Simulation summary

a-InGaZnO4 (low density, 4.75 g/cc), In atom (with a share of the trapped electrons; neighbours O at 2.10, 2.14, 2.33 and 2.48 Å; nearest metal Zn at 2.66 Å; 2.98 Å from the defect) at interstitial H (charge -1; as a hydroxyl; nearest metals Zn at 2.5 Å, In at 2.6 Å, Zn at 2.6 Å, In at 3.0 Å and Zn at 3.0 Å) by LAK ΔSCF on r2SCAN geometries (remark: not checked against measurements; a learned potential made the glass; it may ionize in a larger cell; metals trap two of the electrons, and in HSE06 such forms are almost never as stable as charge +1; without the cell's charged background, about 0.2 eV higher per unit of positive charge) → In 3d core-level binding energy shift relative to the In average in the defect-free film -0.88 eV